Calculated properties

BaHgO2 in R-3m, no. 166 by PBEsol, with the gap widened to HSE06's → electronic dielectric constant with a scissor shift to the HSE06 band gap 3.2, static dielectric constant with the band gap corrected to the HSE06 value 8.3
CaMg2Sb2 in P-3m1, no. 164 by PBEsol, with the gap widened to HSE06's → electronic dielectric constant with a scissor shift to the HSE06 band gap 9.6, static dielectric constant with the band gap corrected to the HSE06 value 16.8
CsErTe2 in R-3m, no. 166 by PBEsol, with the gap widened to HSE06's (remark: 4f levels left out) → electronic dielectric constant with a scissor shift to the HSE06 band gap 6.2, static dielectric constant with the band gap corrected to the HSE06 value 15.0
MoSe2 in R3m by PBEsol, with the gap widened to HSE06's → electronic dielectric constant with a scissor shift to the HSE06 band gap 13.2, static dielectric constant with the band gap corrected to the HSE06 value 13.7
ErZnAsO in P4/nmm, no. 129 by PBEsol, with the gap widened to HSE06's (remark: 4f levels left out) → electronic dielectric constant with a scissor shift to the HSE06 band gap 9.4, static dielectric constant with the band gap corrected to the HSE06 value 30.3
AgAl3As2Se2 in P-4m2, no. 115 by PBEsol, with the gap widened to HSE06's → electronic dielectric constant with a scissor shift to the HSE06 band gap 6.9, static dielectric constant with the band gap corrected to the HSE06 value 9.2
CuPt-ordered Ga0.5Al0.5As by PBEsol, with the gap widened to HSE06's → electronic dielectric constant with a scissor shift to the HSE06 band gap 9.6, static dielectric constant with the band gap corrected to the HSE06 value 11.6
InAlP2 in P-4m2 by PBEsol, with the gap widened to HSE06's → electronic dielectric constant with a scissor shift to the HSE06 band gap 8.3, static dielectric constant with the band gap corrected to the HSE06 value 10.9
α-beryllium oxide by PBEsol, with the gap widened to HSE06's → electronic dielectric constant with a scissor shift to the HSE06 band gap 2.9, static dielectric constant with the band gap corrected to the HSE06 value 6.9
defect chalcopyrite CdAl2Te4 in I-4, no. 82 by PBEsol, with the gap widened to HSE06's → electronic dielectric constant with a scissor shift to the HSE06 band gap 7.2, static dielectric constant with the band gap corrected to the HSE06 value 9.7
Ba2SnSe2S2 in Ama2, no. 40 by PBEsol, with the gap widened to HSE06's → electronic dielectric constant with a scissor shift to the HSE06 band gap 5.0, static dielectric constant with the band gap corrected to the HSE06 value 11.6
BaSi7P10 in P1, no. 1 by PBEsol, with the gap widened to HSE06's → electronic dielectric constant with a scissor shift to the HSE06 band gap 10.1, static dielectric constant with the band gap corrected to the HSE06 value 14.7